Simulation summary

With PBEsol, we obtain for Mn₃Fe₃Pt₂Ni₂ (P4mm, No. 99) (P = 1.5 GPa) a cell volume per atom of 12 Å3/atom.